First-principles data

PdCu2 (C2/m) by DFT (r2SCAN) -> minimum distance from Pd to its nearest neighbors 2.552 Å, largest Pd–ligand distance in the first coordination shell 2.764 Å
CeZrPd2Sb2 (C2/m, no. 12) by DFT-PBEsol -> minimum distance from Pd to its nearest neighbors 2.680 Å, largest Pd–ligand distance in the first coordination shell 2.929 Å